First-principles data

formula & symmetry & method & remark & result \\
\hline
Ag5ScSe4 & C2/m & r2SCAN & - & 46 component of the elastic stiffness tensor in Voigt notation -0.5 GPa \\
Sr2Ca2Mg & I4/mmm & r2SCAN & - & 11 component of the elastic stiffness tensor in Voigt notation 26.9 GPa; 12 component of the elastic stiffness tensor in Voigt notation 8.7 GPa; 13 component of the elastic stiffness tensor in Voigt notation 16.2 GPa; 33 component of the elastic stiffness tensor in Voigt notation 17.4 GPa; 44 component of the elastic stiffness tensor in Voigt notation 16.3 GPa; 66 component of the elastic stiffness tensor in Voigt notation 11.9 GPa \\
monoclinic BeCsCl3 & C2/m, #12 & r2SCAN+rVV10 & - & 46 component of the elastic stiffness tensor in Voigt notation 2.5 GPa \\
monoclinic BiGaIn & P21/m, #11 & r2SCAN+rVV10 & - & 44 component of the elastic stiffness tensor in Voigt notation 11.7 GPa; 55 component of the elastic stiffness tensor in Voigt notation 32.3 GPa; 66 component of the elastic stiffness tensor in Voigt notation 2.1 GPa; 15 component of the elastic stiffness tensor in Voigt notation -9.7 GPa; 25 component of the elastic stiffness tensor in Voigt notation 19.3 GPa; 35 component of the elastic stiffness tensor in Voigt notation -7.4 GPa \\
orthorhombic K2P2S6 & Immm, #71 & r2SCAN+rVV10 & - & 11 component of the elastic stiffness tensor in Voigt notation 51.2 GPa; 12 component of the elastic stiffness tensor in Voigt notation 5.0 GPa; 13 component of the elastic stiffness tensor in Voigt notation 5.4 GPa; 22 component of the elastic stiffness tensor in Voigt notation 22.1 GPa; 23 component of the elastic stiffness tensor in Voigt notation 11.1 GPa; 33 component of the elastic stiffness tensor in Voigt notation 39.7 GPa \\
monoclinic AgSbTe & C2/m, #12 & r2SCAN+rVV10 & - & 11 component of the elastic stiffness tensor in Voigt notation 42.2 GPa; 12 component of the elastic stiffness tensor in Voigt notation 17.0 GPa; 13 component of the elastic stiffness tensor in Voigt notation 28.5 GPa; 22 component of the elastic stiffness tensor in Voigt notation 90.7 GPa; 23 component of the elastic stiffness tensor in Voigt notation 30.0 GPa; 33 component of the elastic stiffness tensor in Voigt notation 68.2 GPa \\
orthorhombic Ag2La & Imma, #74 & r2SCAN & - & 11 component of the elastic stiffness tensor in Voigt notation 101 GPa; 12 component of the elastic stiffness tensor in Voigt notation 46.5 GPa; 13 component of the elastic stiffness tensor in Voigt notation 74.8 GPa; 22 component of the elastic stiffness tensor in Voigt notation 65.4 GPa; 23 component of the elastic stiffness tensor in Voigt notation 42.6 GPa; 33 component of the elastic stiffness tensor in Voigt notation 92.0 GPa \\
triclinic C20H38N2O8 & P-1, #2 & r2SCAN+rVV10 & - & 45 component of the elastic stiffness tensor in Voigt notation -0.3 GPa; 46 component of the elastic stiffness tensor in Voigt notation 0.8 GPa; 56 component of the elastic stiffness tensor in Voigt notation -0.9 GPa \\
hexagonal Al3PdSr3Si2 & P-62m, #189 & r2SCAN & - & 11 component of the elastic stiffness tensor in Voigt notation 90.3 GPa; 12 component of the elastic stiffness tensor in Voigt notation 38.8 GPa; 13 component of the elastic stiffness tensor in Voigt notation 41.7 GPa; 33 component of the elastic stiffness tensor in Voigt notation 131 GPa; 44 component of the elastic stiffness tensor in Voigt notation 58.2 GPa \\
monoclinic PdEuGe & P21/c, #14 & r2SCAN & - & 11 component of the elastic stiffness tensor in Voigt notation 92.3 GPa; 12 component of the elastic stiffness tensor in Voigt notation 21.5 GPa; 13 component of the elastic stiffness tensor in Voigt notation 46.1 GPa; 22 component of the elastic stiffness tensor in Voigt notation 79.7 GPa; 23 component of the elastic stiffness tensor in Voigt notation 59.2 GPa; 33 component of the elastic stiffness tensor in Voigt notation 102 GPa \\
monoclinic Pt5PdY4 & C2/m, #12 & r2SCAN & - & 44 component of the elastic stiffness tensor in Voigt notation 62.1 GPa; 55 component of the elastic stiffness tensor in Voigt notation 24.7 GPa; 66 component of the elastic stiffness tensor in Voigt notation 47.0 GPa; 15 component of the elastic stiffness tensor in Voigt notation 2.0 GPa; 25 component of the elastic stiffness tensor in Voigt notation 0.1 GPa; 35 component of the elastic stiffness tensor in Voigt notation -7.2 GPa \\
monoclinic Zn2Sb & C2/m, #12 & r2SCAN & elastically unstable & 44 component of the elastic stiffness tensor in Voigt notation 8.3 GPa; 55 component of the elastic stiffness tensor in Voigt notation 35.6 GPa; 66 component of the elastic stiffness tensor in Voigt notation 9.2 GPa; 15 component of the elastic stiffness tensor in Voigt notation 6.4 GPa; 25 component of the elastic stiffness tensor in Voigt notation 1.4 GPa; 35 component of the elastic stiffness tensor in Voigt notation 10.1 GPa \\
triclinic ZnCuP2O7 & P-1, #2 & r2SCAN & - & 45 component of the elastic stiffness tensor in Voigt notation 5.7 GPa; 46 component of the elastic stiffness tensor in Voigt notation 8.4 GPa; 56 component of the elastic stiffness tensor in Voigt notation 3.5 GPa \\
orthorhombic Al5Ni2Y & Immm, #71 & r2SCAN & - & 44 component of the elastic stiffness tensor in Voigt notation 58.0 GPa; 55 component of the elastic stiffness tensor in Voigt notation 75.8 GPa; 66 component of the elastic stiffness tensor in Voigt notation 86.3 GPa \\
AgNb2Te4 & Pm & r2SCAN+rVV10 & - & 46 component of the elastic stiffness tensor in Voigt notation -0.4 GPa \\
triclinic NaNdS2O8 & P-1, #2 & r2SCAN & - & 24 component of the elastic stiffness tensor in Voigt notation 3.0 GPa; 25 component of the elastic stiffness tensor in Voigt notation 0.2 GPa; 26 component of the elastic stiffness tensor in Voigt notation 7.0 GPa; 34 component of the elastic stiffness tensor in Voigt notation 8.8 GPa; 35 component of the elastic stiffness tensor in Voigt notation -5.3 GPa; 36 component of the elastic stiffness tensor in Voigt notation 9.0 GPa \\